## Ce3AuS6 (No. 36)
DFT (r2SCAN) results
calculated band gap: 0.16 eV